Simulation summary

- γ-CuTi-type AgZr: GGA-PBEsol (remark: doubtful) 300 K lattice-scattering resistivity along c 15.85 μΩ cm, EPC constant λ 0.269
- α-Ta, +1% isotropic strain within the (001) plane: GGA-PBEsol 300 K lattice-scattering resistivity along c 12.56 μΩ cm, mean free path l_e of conduction electrons at 300 K 3.585 nm [measured: unstrained Ta (bcc, Im-3m): resistivity = 12.4 μΩ cm (293 K)]